When the etch step (*O)2Si(OH)2 + H2O(g) + H2O(g) → (*O)Si(OH)3 + *OH + H2O(g) (H2O breaking the Si-O back bond, with a second H2O as the proton's relay) on α-quartz SiO₂(0001) with a silanol number of 9.7 OH/nm² (all geminal) (supercell cross-section 1.44 nm²) is calculated with RPBE//r²SCAN+rVV10 (remark: not checked against measurements), the co-adsorption energy of the two reactant molecules (negative if bound) is -0.42 eV, the reaction energy from separated reactants to separated products is 1.34 eV, the net energy change from separated reactants to separated products at the best site located is 0.50 eV and the reaction energy before product desorption (relative to isolated reactants) is 1.21 eV. We ran ωB97M-V//r²SCAN+rVV10 with a CCSD(T) cluster correction on the etch step (*Si)SiH(OH)2 + HF(g) + H2O(g) → *SiH + H2O(g) + SiHF(OH)2(g) (HF breaking the last Si-Si back bond, with H2O as the proton's relay) on Si(111) with a full layer of H, one on each top Si atom (1.15 nm^2 surface supercell) (remark: not checked against measurements) and found that its co-adsorption energy of both molecules before reaction (negative if bound) is -0.93 eV, its reaction energy from the separated reactants to the separated products is -1.39 eV, its ΔE from separated reactants to adsorbed products, prior to desorption is -1.90 eV and its combined desorption energy of the two gas-phase products is 0.51 eV. When the etch step (*N)SiF3 + HF(g) + H2O(g) → *NH + H2O(g) + SiF4(g) (HF breaking the last Si-N back bond, with H2O as the proton's relay; once the site has reacted with 2 HF) on β-Si₃N₄(0001) surface with 6.0 OH groups and 6.0 NH groups per nm² (supercell cross-section 1.50 nm²) is calculated with HSE06-D3(BJ)//r²SCAN+rVV10 (remark: not checked against measurements; the surface is metastable, as it has a lower form), the co-adsorption energy of the two reactant molecules (negative if bound) is -1.18 eV, the reaction energy from separated reactants to separated products is -0.78 eV, the reaction energy before product desorption (relative to isolated reactants) is -1.64 eV and the E_des (both gaseous products together) is 0.86 eV.